{"compound": "Al₃Zr₄", "space_group": "#191", "system": "Zr vacancy defect", "method": "r²SCAN", "remark": "this method missed its lab check on diffusion in compounds; uses lower magnetic states in which it wasn't relaxed", "effective E_f of the defect in stoichiometric material at 300 °C [eV]": 2.32}
{"compound": "surface vacancy V_Si on Si/Zr-terminated ZrSi₂(001) (C49 structure)", "system": "ideal, unreconstructed surface", "method": "RPBE", "remark": "not checked against measurements; this ideal face wouldn't be stable in equilibrium", "effective energy of formation at 300 °C with respect to the bulk stoichiometric crystal [eV]": 0.84}
{"compound": "aluminum vacancy at the aluminum-terminated (110) face of Al₃Nb in the D022 structure", "system": "bulk-truncated surface, most stable termination", "method": "r²SCAN", "remark": "not checked against measurements", "effective energy of formation at 300 °C with respect to the bulk stoichiometric crystal [eV]": 1.44}
{"compound": "the Zr adatom on Al-terminated D023 Al3Zr(101)", "system": "ideal cut, lowest-energy termination", "method": "GGA-PBEsol", "remark": "not checked against measurements; its lowest form is Zr on Al's site plus Al adatom; uses lower magnetic states in which it wasn't relaxed", "effective energy of formation at 300 °C with respect to the bulk stoichiometric crystal [eV]": 1.63}
{"compound": "Al5Mo", "space_group": "R-3c", "system": "Mo on Al's site paired with one Al vacancy", "method": "RPBE", "remark": "the same calculation in r2SCAN missed its lab check on diffusion in compounds", "effective E_f of the defect in stoichiometric material at 300 °C [eV]": 2.95}
{"compound": "the Si adatom on Si-terminated fluorite NiSi2(311)", "system": "ideal cut, lowest-energy termination", "method": "RPBE", "remark": "not checked against measurements; which defect holds an off-stoichiometry is unsure; this ideal face wouldn't be stable in equilibrium", "effective energy of formation at 300 °C with respect to the bulk stoichiometric crystal [eV]": -0.62}
{"compound": "the Zr adatom on Si-terminated CrB-type ZrSi(010)", "system": "ideal cut, lowest-energy termination", "method": "r²SCAN", "remark": "not checked against measurements; uses lower magnetic states in which it wasn't relaxed", "effective energy of formation at 300 °C with respect to the bulk stoichiometric crystal [eV]": 2.63}
{"compound": "Zr₂Si", "space_group": "#140", "system": "Si interstitial", "method": "r²SCAN", "remark": "not checked against measurements", "effective E_f of the defect in stoichiometric material at 300 °C [eV]": 3.95}
{"compound": "Si vacancy on Si-terminated W5Si3-type W5Si3(110)", "system": "ideal, unreconstructed surface", "method": "GGA-PBEsol", "remark": "not checked against measurements; another, rearranged cut of this plane is lower", "effective energy of formation at 300 °C with respect to the bulk stoichiometric crystal [eV]": 0.43}
{"compound": "the Cu vacancy on Al-terminated C2/m CuAl(11-1)", "system": "top atoms shifted to the lowest form found in the cut's own cell, cell with β = 125°", "method": "r²SCAN", "remark": "not checked against measurements; another, rearranged cut of this plane is lower; this form of the face wouldn't be stable in equilibrium", "effective energy of formation at 300 °C with respect to the bulk stoichiometric crystal [eV]": -0.28}
{"compound": "CaSi₂", "space_group": "#166", "system": "Ca vacancy defect", "method": "r²SCAN", "remark": "this method missed its lab check on diffusion in compounds", "effective E_f of the defect in stoichiometric material at 300 °C [eV]": 0.99}
{"compound": "adatom of zirconium on the L12 Zr₃Al(111) surface terminated by both aluminum and zirconium", "system": "ideal, unreconstructed surface", "method": "GGA-PBEsol", "remark": "not checked against measurements", "effective energy of formation at 300 °C with respect to the bulk stoichiometric crystal [eV]": 1.08}
{"compound": "Al adatom on the Ca-terminated C15 Al₂Ca(100) surface", "system": "bulk-truncated surface, most stable termination", "method": "RPBE", "remark": "not checked against measurements; this ideal face wouldn't be stable in equilibrium", "effective energy of formation at 300 °C with respect to the bulk stoichiometric crystal [eV]": 0.28}
{"compound": "vacancy left by removing one Hf atom from the Hf/Si-terminated (110) surface of FeB-type HfSi", "system": "ideal, unreconstructed surface", "method": "RPBE", "remark": "not checked against measurements; another, rearranged cut of this plane is lower; this ideal face wouldn't be stable in equilibrium", "effective energy of formation at 300 °C with respect to the bulk stoichiometric crystal [eV]": -0.20}
{"compound": "Al adatom on Al-terminated L12 Al3Sc(210)", "system": "bulk-truncated surface, most stable termination", "method": "GGA-PBEsol", "remark": "not checked against measurements; this ideal face wouldn't be stable in equilibrium", "effective energy of formation at 300 °C with respect to the bulk stoichiometric crystal [eV]": -0.26}
{"compound": "nickel vacancy defect at the (101)-oriented surface of MnP-type NiSi terminated by silicon atoms", "system": "lowest-energy displacement pattern found for the top atoms in the termination's own unit cell", "method": "RPBE", "remark": "not checked against measurements; may depend on the cell's size; this form of the face wouldn't be stable in equilibrium", "effective energy of formation at 300 °C with respect to the bulk stoichiometric crystal [eV]": -0.17}
{"compound": "the Au adatom on Al-terminated fluorite AuAl2(111)", "system": "ideal cut, lowest-energy termination", "method": "RPBE", "remark": "not checked against measurements; this ideal face wouldn't be stable in equilibrium", "effective energy of formation at 300 °C with respect to the bulk stoichiometric crystal [eV]": 0.15}
{"compound": "the Al adatom on Al/Cu-terminated D513 Cu2Al3(10-10)", "system": "ideal cut, lowest-energy termination", "method": "GGA-PBEsol", "remark": "not checked against measurements; this ideal face wouldn't be stable in equilibrium", "effective energy of formation at 300 °C with respect to the bulk stoichiometric crystal [eV]": -0.15}
{"compound": "Ni5Al3", "space_group": "Cmmm", "system": "Al on Ni's site paired with one Ni vacancy, with the a axis shorter than b", "method": "r²SCAN", "remark": "this method missed its lab check on diffusion in compounds", "effective E_f of the defect in stoichiometric material at 300 °C [eV]": 1.44}
{"compound": "Ti(ads) on the FeB-type TiSi(110) surface (Si termination)", "system": "lowest-energy displacement pattern found for the top atoms in the termination's own unit cell", "method": "RPBE", "remark": "not checked against measurements; its lowest form is Ti on Si's site plus Si adatom; uses lower magnetic states in which it wasn't relaxed; this form of the face wouldn't be stable in equilibrium", "effective energy of formation at 300 °C with respect to the bulk stoichiometric crystal [eV]": 0.99}
{"compound": "adatom of titanium on the Mn₅Si₃-type Ti₅Si₃(0001) surface terminated by both Si and Ti atoms", "system": "bulk-truncated surface, most stable termination", "method": "GGA-PBEsol", "remark": "not checked against measurements; uses lower magnetic states in which it wasn't relaxed", "effective energy of formation at 300 °C with respect to the bulk stoichiometric crystal [eV]": 0.16}
{"compound": "Al vacancy on Al/Y-terminated D019 Al3Y(0001)", "system": "ideal, unreconstructed surface", "method": "r²SCAN", "remark": "not checked against measurements; this ideal face wouldn't be stable in equilibrium", "effective energy of formation at 300 °C with respect to the bulk stoichiometric crystal [eV]": 0.37}
{"compound": "adatom of aluminum on the Al-terminated (100) facet of RuAl in the CsCl structure", "system": "bulk-truncated surface, most stable termination", "method": "r²SCAN", "remark": "not checked against measurements; uses lower magnetic states in which it wasn't relaxed", "effective energy of formation at 300 °C with respect to the bulk stoichiometric crystal [eV]": 2.19}
{"compound": "adatom of silicon on the Si-terminated (100) facet of PdSi in the MnP structure", "system": "ideal, unreconstructed surface", "method": "GGA-PBEsol", "remark": "not checked against measurements; another, rearranged cut of this plane is lower; this ideal face wouldn't be stable in equilibrium", "effective energy of formation at 300 °C with respect to the bulk stoichiometric crystal [eV]": -0.58}
{"compound": "Ni₃Si", "space_group": "#221", "system": "Si vacancy defect", "method": "RPBE", "remark": "the same calculation in r2SCAN missed its lab check on diffusion in compounds; uses lower magnetic states in which it wasn't relaxed", "effective E_f of the defect in stoichiometric material at 300 °C [eV]": 1.94}
{"compound": "Al2Sc", "space_group": "Fd-3m", "system": "interstitial Sc", "method": "RPBE", "remark": "not checked against measurements; its lowest form is Sc on Al's site plus Al interstitial", "effective E_f of the defect in stoichiometric material at 300 °C [eV]": 4.25, "E_bind for Sc on Al's site and Al interstitial (energy cost of separating the pair) [eV]": 0.71}
{"compound": "LaAl₂", "space_group": "#227", "system": "Al interstitial", "method": "GGA-PBEsol", "remark": "not checked against measurements", "effective E_f of the defect in stoichiometric material at 300 °C [eV]": 3.28}
{"compound": "Pt₂Si", "space_group": "#139", "system": "Pt vacancy defect", "method": "RPBE", "remark": "the same calculation in r2SCAN missed its lab check on diffusion in compounds", "effective E_f of the defect in stoichiometric material at 300 °C [eV]": 1.05}
{"compound": "the Al adatom on Al-terminated CsCl-type RhAl(210)", "system": "ideal cut, lowest-energy termination", "method": "RPBE", "remark": "not checked against measurements", "effective energy of formation at 300 °C with respect to the bulk stoichiometric crystal [eV]": 1.21}
{"compound": "ruthenium vacancy defect at the (111)-oriented surface of CsCl-type RuSi terminated by silicon atoms", "system": "bulk-truncated surface, most stable termination", "method": "GGA-PBEsol", "remark": "not checked against measurements; this ideal face wouldn't be stable in equilibrium", "effective energy of formation at 300 °C with respect to the bulk stoichiometric crystal [eV]": 0.75}
{"compound": "OsAl", "space_group": "Pm-3m", "system": "Al on Os's site paired with one Os vacancy", "method": "r²SCAN", "remark": "this method missed its lab check on diffusion in compounds; uses lower magnetic states in which it wasn't relaxed", "effective E_f of the defect in stoichiometric material at 300 °C [eV]": 2.29}
{"compound": "aluminum vacancy at the aluminum-terminated (001) face of Al₃Hf in the D022 structure", "system": "lowest-energy displacement pattern found for the top atoms in the termination's own unit cell", "method": "RPBE", "remark": "not checked against measurements", "effective energy of formation at 300 °C with respect to the bulk stoichiometric crystal [eV]": 0.24}